Simulation summary

Formula; Symmetry; Functional; Modulus of elasticity in shear [GPa]; Modulus of elasticity in tension [GPa]
TlInS2-III; P63/mmc; r²SCAN; 25; 65
Bi3SeBr7; P3m1; r2SCAN+rVV10; 8; 21
Zr5Se8; Cm; r2SCAN+D4; 24; 61
olivine-type LiInSiO4; -; r²SCAN; 64; 161
NiRuGa2; P4/mmm; r²SCAN; 89; 233
Y4AsTe3; Cmmm; PBEsol; 36; 92
TaMo7; Immm; r²SCAN; 120; 313
SmSF; P4/nmm; r²SCAN; 58; 149
TaNbO5; Pnma; r²SCAN; 41; 109
Mg4V2O9; P-3c1; r2SCAN+U; 74; 194
ZnGaAlO4; Imma; r²SCAN; 98; 253
Si3AsTe6; P21/m; r2SCAN+rVV10; 14; 35